Relaxed structures from a DFT study of Ge on As's site at the As core of the perfect 60° dislocation in GaAs (F-43m)

They can include metastable forms and reference structures, such as a clean host or a free molecule. Learned potentials proposed many of the starting structures, and made any amorphous part.

The defect in the dipole's cell (As287Ga288Ge, charge +1), relaxed in r2SCAN:
576
Lattice="18.9511 -19.7375 -0.8986 22.6495 19.7375 0.508 0 0 16.0337" pbc="T T T"
As 24.811 -0.433 -0.209
As 23.005 -3.703 0.033
Ga 18.315 -2.873 0.033
Ga 25.313 -2.867 0.031
As 16.07 -3.738 0.129
As 20.657 -16.857 0.203
Ga 23.031 -16.022 0.204
As 23.191 -13.554 0.236
As 25.604 -10.262 0.24
Ga 20.922 -9.447 0.227
As 20.865 -6.986 0.175
As 27.954 -6.908 0.218
Ga 16.247 -6.188 0.239
Ga 23.172 -6.166 0.155
As 30.336 -3.427 0.197
As 11.008 -0.884 0.211
Ga 16.132 -16.04 0.258
As 16.28 -13.586 0.318
Ga 25.549 -12.752 0.258
Ga 18.58 -12.739 0.261
As 18.619 -10.281 0.267
Ga 27.948 -9.423 0.283
Ga 30.299 -5.981 0.281
Ga 11.624 -3.243 0.328
Ga 14.061 -9.486 0.385
As 13.994 -7.058 0.4
As 11.781 -10.306 0.495
Ga 9.47 -6.547 0.536
Ga 32.884 -2.736 0.493
As 9.458 -4.193 0.588
As 7.139 -7.111 0.686
As 40.456 -0.437 0.657
As 33.515 -0.318 0.728
Ga 35.929 0.44 0.684
Ga 5.166 -2.867 0.84
As 36.471 2.862 0.827
Ga 34.447 7.026 0.948
As 5.645 -0.426 1.027
Ga 1.234 0.441 1.047
Ga 32.141 3.958 0.996
As 32.132 6.346 1.046
Ga 7.991 0.413 1.087
As 8.782 2.795 1.113
As 29.905 3.098 1.135
Ga 29.796 10.227 1.14
Ga 27.554 7.047 1.229
As 27.505 9.463 1.24
Ga 11.317 3.5 1.312
As 11.306 6.034 1.278
Ga 13.652 6.942 1.348
As 13.656 9.459 1.288
Ga 22.973 10.279 1.343
Ga 25.33 13.584 1.32
Ga 25.438 3.733 1.416
As 18.403 6.156 1.421
As 25.303 6.174 1.35
Ga 20.711 6.984 1.408
As 20.668 9.444 1.375
Ga 16.005 10.28 1.356
As 23.028 12.735 1.367
As 16.067 12.766 1.356
Ga 18.43 13.56 1.393
As 25.502 16.038 1.395
As 16.247 2.847 1.496
As 23.201 2.856 1.515
Ga 18.556 3.693 1.512
As 18.633 16.023 1.451
Ga 21.011 16.865 1.456
As 14.352 -0.507 1.734
Ga 16.628 0.398 1.73
As 21.347 -0.439 1.779
As 28.267 -0.356 1.79
Ga 23.607 0.42 1.752
As 19.505 -3.712 2.049
Ga 21.783 -2.878 2.008
As 26.598 -3.65 2.078
Ga 14.882 -2.925 2.111
Ga 28.946 -2.766 2.131
Ga 30.271 0.896 2.071
As 17.213 -16.883 2.249
Ga 19.547 -16.02 2.215
Ga 22.039 -12.727 2.24
As 22.09 -10.261 2.233
Ga 24.418 -9.443 2.234
As 17.409 -7.008 2.236
As 24.383 -6.968 2.174
Ga 19.688 -6.168 2.172
Ga 26.71 -6.128 2.199
As 19.713 -13.56 2.257
Ga 15.182 -12.736 2.336
As 29.117 -10.292 2.309
Ga 17.478 -9.457 2.276
As 31.477 -6.872 2.316
Ge 9.601 -0.913 2.281
As 15.197 -10.301 2.368
Ga 12.836 -6.256 2.419
As 12.685 -3.824 2.424
Ga 10.636 -9.543 2.527
Ga 33.859 -6.114 2.456
As 34.023 -3.632 2.503
As 10.593 -7.144 2.576
Ga 8.569 -3.127 2.568
Ga 36.465 -2.861 2.562
Ga 6.091 -6.206 2.71
As 36.991 -0.433 2.677
Ga 39.377 0.419 2.668
As 6.244 -3.773 2.771
Ga 32.58 0.724 2.775
Ga 35.469 3.779 2.85
As 35.543 6.2 2.931
As 2.325 -0.417 3.045
As 33.176 3.079 2.97
Ga 4.728 0.419 3.103
As 5.219 2.866 3.107
Ga 7.644 3.649 3.121
Ga 30.995 7.1 3.075
As 30.959 9.501 3.128
Ga 28.76 3.892 3.158
As 7.762 6.135 3.177
As 28.716 6.298 3.217
Ga 10.135 6.926 3.258
As 24.115 9.456 3.339
Ga 12.49 10.338 3.271
Ga 26.398 10.301 3.261
As 26.441 12.74 3.298
As 12.674 2.796 3.373
As 26.593 2.91 3.426
As 14.887 6.155 3.377
As 21.881 6.162 3.418
Ga 17.218 6.986 3.412
Ga 24.161 7.006 3.359
As 17.186 9.459 3.369
Ga 19.517 10.272 3.38
As 19.58 12.736 3.393
Ga 21.911 13.567 3.384
As 22.117 16.025 3.448
Ga 24.455 16.89 3.426
As 19.761 2.865 3.542
Ga 15.015 3.678 3.459
Ga 22.038 3.707 3.504
Ga 13.142 0.374 3.677
Ga 20.146 0.419 3.74
Ga 27.035 0.497 3.741
As 17.878 -0.436 3.761
As 24.812 -0.431 3.799
As 23.005 -3.702 4.04
Ga 18.319 -2.873 4.028
Ga 25.313 -2.865 4.039
As 16.077 -3.746 4.112
As 20.662 -16.857 4.208
Ga 23.038 -16.015 4.207
As 23.192 -13.549 4.244
As 25.605 -10.259 4.25
Ga 20.923 -9.447 4.235
As 20.866 -6.986 4.182
As 27.955 -6.905 4.229
Ga 16.252 -6.193 4.239
Ga 23.173 -6.165 4.163
As 30.337 -3.426 4.206
As 10.963 -0.613 4.235
Ga 16.132 -16.038 4.265
As 16.28 -13.584 4.325
Ga 18.581 -12.737 4.268
Ga 25.55 -12.747 4.271
As 18.62 -10.28 4.274
Ga 27.949 -9.42 4.295
Ga 30.3 -5.979 4.29
Ga 14.063 -9.487 4.383
As 13.998 -7.061 4.388
As 11.784 -10.305 4.505
Ga 11.556 -3.012 4.479
Ga 32.884 -2.735 4.501
Ga 9.449 -6.356 4.598
As 7.148 -7.054 4.706
As 9.388 -3.958 4.679
As 40.46 -0.435 4.66
As 33.516 -0.318 4.736
Ga 35.929 0.441 4.691
Ga 5.274 -2.833 4.806
As 36.471 2.863 4.834
As 6.059 -0.463 4.962
Ga 1.238 0.438 5.043
Ga 32.14 3.96 5.006
Ga 34.445 7.027 4.956
As 8.931 2.861 5.139
As 29.904 3.1 5.145
As 32.131 6.348 5.056
Ga 8.789 0.419 5.208
Ga 27.562 7.068 5.239
Ga 29.81 10.273 5.152
Ga 11.413 3.574 5.337
As 11.338 6.084 5.293
As 13.667 9.479 5.298
As 27.52 9.488 5.251
Ga 25.357 13.596 5.32
Ga 25.442 3.742 5.425
As 18.41 6.167 5.431
As 25.312 6.186 5.36
Ga 13.677 6.971 5.361
Ga 20.717 6.992 5.418
As 20.677 9.453 5.384
Ga 16.014 10.292 5.365
Ga 22.983 10.288 5.351
As 23.048 12.745 5.372
As 16.073 12.775 5.365
Ga 18.436 13.565 5.401
As 25.582 16.048 5.383
As 16.258 2.86 5.508
As 23.205 2.863 5.525
Ga 18.563 3.704 5.524
As 18.638 16.026 5.458
Ga 21.016 16.866 5.461
As 14.447 -0.509 5.667
Ga 16.684 0.416 5.726
As 21.349 -0.433 5.786
As 28.265 -0.355 5.8
Ga 23.609 0.425 5.76
Ga 21.782 -2.874 6.012
As 19.504 -3.709 6.051
As 26.597 -3.648 6.087
Ga 14.921 -2.926 6.101
Ga 28.946 -2.765 6.14
Ga 30.27 0.897 6.079
Ga 19.548 -16.018 6.215
Ga 22.04 -12.726 6.247
As 22.091 -10.261 6.241
Ga 24.419 -9.441 6.243
As 17.41 -7.007 6.241
As 24.382 -6.967 6.183
Ga 19.689 -6.165 6.177
Ga 26.71 -6.126 6.209
As 17.214 -16.884 6.252
As 19.713 -13.559 6.263
Ga 15.182 -12.734 6.341
As 29.118 -10.29 6.322
Ga 17.479 -9.457 6.282
As 31.477 -6.871 6.326
As 15.197 -10.298 6.37
Ga 12.857 -6.271 6.405
As 12.738 -3.848 6.406
Ga 10.633 -9.525 6.521
Ga 33.859 -6.114 6.465
As 34.023 -3.632 6.511
As 10.6 -7.12 6.568
Ga 36.464 -2.862 6.567
Ga 6.07 -6.211 6.74
As 36.99 -0.434 6.681
Ga 39.375 0.419 6.668
As 6.147 -3.775 6.838
Ga 8.447 -3.117 6.778
Ga 32.579 0.724 6.782
Ga 35.469 3.78 6.857
As 35.544 6.201 6.937
As 2.401 -0.421 6.993
Ga 4.847 0.403 6.955
As 33.177 3.079 6.977
As 5.249 2.859 7.085
Ga 30.996 7.108 7.082
As 30.961 9.511 7.134
Ga 7.671 3.635 7.153
Ga 28.761 3.896 7.167
As 7.772 6.128 7.175
As 28.718 6.304 7.226
As 9.072 -0.767 7.266
Ga 10.141 6.928 7.275
As 24.113 9.456 7.349
Ga 12.49 10.34 7.283
Ga 26.395 10.301 7.273
As 26.425 12.738 7.318
As 12.677 2.735 7.373
As 26.594 2.914 7.435
As 14.885 6.144 7.387
As 21.882 6.164 7.427
Ga 17.214 6.982 7.422
Ga 24.162 7.008 7.368
As 17.186 9.457 7.377
Ga 19.517 10.273 7.388
As 19.586 12.737 7.399
Ga 21.919 13.57 7.385
As 22.14 16.028 7.441
Ga 24.49 16.893 7.397
Ga 14.999 3.66 7.474
Ga 22.038 3.709 7.514
Ga 13.161 0.268 7.557
As 19.762 2.866 7.553
As 17.889 -0.434 7.775
As 24.809 -0.427 7.81
Ga 20.152 0.42 7.754
Ga 27.033 0.499 7.751
As 23.003 -3.698 8.046
Ga 18.326 -2.872 8.037
Ga 25.312 -2.863 8.047
As 16.087 -3.745 8.122
As 20.669 -16.86 8.202
Ga 23.046 -16.034 8.197
As 23.196 -13.562 8.243
Ga 20.923 -9.444 8.241
As 20.865 -6.983 8.189
As 27.953 -6.907 8.238
Ga 16.258 -6.191 8.245
Ga 23.171 -6.161 8.169
As 30.336 -3.426 8.215
Ga 16.133 -16.04 8.267
As 16.282 -13.587 8.327
Ga 25.553 -12.757 8.273
Ga 18.581 -12.737 8.273
As 18.621 -10.28 8.28
As 25.605 -10.265 8.256
Ga 27.948 -9.422 8.306
Ga 30.298 -5.98 8.3
Ga 14.066 -9.488 8.387
As 14.005 -7.062 8.391
Ga 11.661 -3.053 8.45
As 11.782 -10.296 8.501
Ga 32.884 -2.737 8.509
As 11.171 -0.684 8.489
Ga 9.471 -6.393 8.612
As 40.482 -0.438 8.644
As 7.158 -7.06 8.718
As 9.479 -4.009 8.729
As 33.514 -0.319 8.743
Ga 35.928 0.438 8.695
As 36.473 2.858 8.837
Ga 5.173 -2.857 8.874
Ga 1.274 0.434 9.001
Ga 32.141 3.961 9.012
Ga 34.445 7.034 8.958
As 5.726 -0.435 9.071
As 32.132 6.35 9.061
Ga 8.119 0.376 9.172
As 8.831 2.769 9.174
As 29.906 3.099 9.152
Ga 27.561 7.066 9.248
Ga 29.812 10.269 9.162
Ga 11.361 3.478 9.329
As 11.316 6.023 9.295
As 13.659 9.46 9.306
As 27.521 9.487 9.261
Ga 25.333 13.587 9.339
Ga 25.44 3.742 9.434
As 18.405 6.161 9.439
As 25.311 6.185 9.369
Ga 13.654 6.942 9.365
Ga 20.712 6.987 9.427
As 20.67 9.447 9.393
Ga 16.006 10.282 9.372
Ga 22.975 10.282 9.361
As 23.03 12.738 9.385
As 16.07 12.768 9.372
Ga 18.434 13.561 9.405
As 25.508 16.041 9.413
As 16.251 2.847 9.518
As 23.203 2.862 9.534
Ga 18.554 3.697 9.532
As 18.642 16.024 9.459
Ga 21.024 16.866 9.451
As 14.443 -0.527 9.664
Ga 16.674 0.401 9.739
As 21.343 -0.433 9.804
As 28.265 -0.354 9.808
Ga 23.604 0.425 9.774
Ga 21.784 -2.874 10.024
As 19.508 -3.709 10.062
As 26.595 -3.647 10.096
Ga 14.931 -2.927 10.118
Ga 28.945 -2.765 10.149
Ga 30.271 0.897 10.089
Ga 19.549 -16.024 10.216
Ga 22.039 -12.73 10.247
As 22.088 -10.262 10.245
Ga 24.415 -9.439 10.245
As 24.379 -6.964 10.189
Ga 19.69 -6.165 10.186
Ga 26.708 -6.125 10.217
As 17.215 -16.884 10.256
As 19.712 -13.563 10.268
Ga 15.187 -12.743 10.345
As 29.116 -10.306 10.328
Ga 17.481 -9.457 10.29
As 17.413 -7.007 10.25
As 31.477 -6.878 10.334
As 15.204 -10.31 10.37
Ga 12.87 -6.296 10.421
As 12.762 -3.884 10.42
Ga 10.638 -9.547 10.531
Ga 33.858 -6.117 10.472
As 34.025 -3.635 10.517
As 10.613 -7.148 10.584
Ga 36.468 -2.863 10.571
Ga 6.07 -6.221 10.747
As 36.998 -0.435 10.682
Ga 39.387 0.417 10.659
As 6.158 -3.787 10.846
Ga 8.459 -3.115 10.77
Ga 32.582 0.723 10.79
Ga 35.472 3.773 10.859
As 35.548 6.193 10.933
As 2.272 -0.416 11.038
As 33.179 3.077 10.983
As 9.061 -0.752 11.132
Ga 4.633 0.447 11.058
As 5.205 2.871 11.114
Ga 30.996 7.1 11.09
As 30.963 9.501 11.142
Ga 7.644 3.64 11.165
Ga 28.76 3.892 11.174
As 7.756 6.128 11.189
As 28.717 6.299 11.234
Ga 10.134 6.904 11.275
Ga 12.486 10.331 11.289
Ga 26.392 10.296 11.281
As 26.422 12.733 11.326
As 12.659 2.711 11.375
As 26.593 2.91 11.443
As 14.874 6.131 11.393
As 21.878 6.159 11.435
Ga 17.204 6.972 11.429
Ga 24.158 7.004 11.377
As 17.177 9.448 11.385
As 24.109 9.452 11.357
Ga 19.508 10.265 11.397
As 19.571 12.729 11.409
Ga 21.9 13.563 11.397
Ga 24.428 16.887 11.429
Ga 13.131 0.246 11.549
Ga 14.98 3.647 11.475
Ga 22.032 3.704 11.523
As 22.097 16.021 11.458
As 19.755 2.862 11.562
As 17.865 -0.439 11.798
As 24.808 -0.43 11.82
Ga 20.134 0.416 11.772
Ga 27.033 0.496 11.759
Ga 18.33 -2.874 12.049
As 16.095 -3.744 12.139
As 23.001 -3.702 12.059
Ga 25.31 -2.865 12.057
As 20.646 -16.855 12.22
Ga 23.017 -16.009 12.216
As 20.862 -6.986 12.2
As 27.955 -6.907 12.244
Ga 23.17 -6.165 12.18
As 30.338 -3.427 12.222
Ga 16.136 -16.041 12.279
As 16.28 -13.584 12.341
As 23.185 -13.544 12.255
Ga 18.582 -12.74 12.283
Ga 25.542 -12.736 12.276
As 18.618 -10.281 12.292
As 25.6 -10.252 12.261
Ga 20.922 -9.449 12.251
Ga 27.948 -9.424 12.308
Ga 16.263 -6.192 12.258
Ga 30.299 -5.981 12.306
Ga 14.078 -9.518 12.392
As 14.025 -7.101 12.391
Ga 11.642 -3.05 12.426
As 11.797 -10.335 12.496
Ga 32.889 -2.736 12.516
As 11.127 -0.677 12.476
Ga 9.468 -6.409 12.611
As 7.154 -7.073 12.723
As 9.47 -4.023 12.72
As 40.431 -0.438 12.67
As 33.525 -0.319 12.749
Ga 35.942 0.44 12.702
As 36.474 2.864 12.848
Ga 5.151 -2.868 12.866
Ga 1.192 0.447 13.046
Ga 32.14 3.953 13.019
Ga 34.452 7.004 12.959
As 5.677 -0.445 13.064
Ga 8.087 0.317 13.058
As 32.133 6.339 13.068
As 8.8 2.731 13.17
As 29.905 3.093 13.158
Ga 29.81 10.257 13.169
Ga 11.321 3.448 13.32
As 11.307 6.003 13.303
Ga 27.559 7.06 13.255
As 13.653 9.45 13.314
As 27.517 9.48 13.268
Ga 25.324 13.578 13.345
Ga 25.44 3.737 13.441
As 18.396 6.151 13.447
As 25.308 6.181 13.376
Ga 13.644 6.929 13.371
Ga 20.705 6.98 13.434
As 20.663 9.44 13.401
Ga 16 10.274 13.381
Ga 22.968 10.275 13.368
As 23.021 12.732 13.392
As 16.063 12.762 13.381
Ga 18.425 13.556 13.417
As 25.491 16.032 13.417
As 16.232 2.836 13.523
As 23.203 2.858 13.541
Ga 18.542 3.686 13.54
As 18.626 16.02 13.474
Ga 21 16.862 13.475
As 14.362 -0.532 13.728
As 21.34 -0.437 13.813
As 28.267 -0.358 13.815
Ga 16.621 0.386 13.759
Ga 23.602 0.421 13.782
Ga 21.78 -2.877 14.037
As 19.5 -3.709 14.08
As 26.597 -3.65 14.103
Ga 14.932 -2.925 14.131
Ga 30.275 0.89 14.09
Ga 19.545 -16.021 14.239
As 24.381 -6.967 14.2
Ga 19.687 -6.166 14.2
Ga 26.709 -6.128 14.224
Ga 28.946 -2.768 14.156
As 17.211 -16.884 14.274
As 19.711 -13.561 14.282
Ga 22.038 -12.728 14.265
As 22.088 -10.262 14.259
As 29.115 -10.303 14.333
Ga 17.477 -9.456 14.304
Ga 24.416 -9.442 14.259
As 17.407 -7.005 14.268
As 31.475 -6.877 14.341
Ga 15.184 -12.737 14.363
As 15.196 -10.301 14.399
Ga 12.88 -6.343 14.406
As 12.782 -3.936 14.362
Ga 10.647 -9.6 14.518
As 10.631 -7.215 14.549
Ga 33.856 -6.117 14.481
As 34.022 -3.634 14.529
Ga 36.462 -2.862 14.588
Ga 6.056 -6.245 14.748
Ga 8.414 -3.172 14.745
As 36.989 -0.434 14.703
Ga 39.374 0.419 14.694
As 6.117 -3.814 14.84
Ga 32.585 0.722 14.795
Ga 35.472 3.778 14.875
As 2.257 -0.414 15.044
As 33.178 3.078 14.993
As 35.544 6.199 14.954
As 8.841 -0.772 15.11
Ga 4.614 0.455 15.056
As 5.193 2.878 15.115
Ga 7.622 3.662 15.14
Ga 30.993 7.086 15.095
As 30.96 9.484 15.147
Ga 28.759 3.884 15.181
As 7.748 6.144 15.181
As 28.713 6.29 15.24
Ga 10.127 6.91 15.273
Ga 12.485 10.332 15.295
Ga 26.384 10.286 15.287
As 26.409 12.72 15.331
As 12.628 2.723 15.405
As 14.867 6.124 15.402
As 21.875 6.155 15.442
Ga 17.201 6.967 15.437
Ga 24.155 6.998 15.384
As 17.175 9.443 15.394
As 24.103 9.445 15.364
Ga 19.507 10.262 15.406
As 19.571 12.727 15.418
Ga 21.9 13.561 15.408
Ga 24.431 16.886 15.441
As 26.592 2.906 15.451
Ga 14.978 3.64 15.488
Ga 22.032 3.7 15.529
As 22.098 16.02 15.469
As 19.755 2.858 15.566
Ga 13.14 0.302 15.687
As 17.855 -0.44 15.803
Ga 20.128 0.413 15.778
Ga 27.035 0.494 15.766
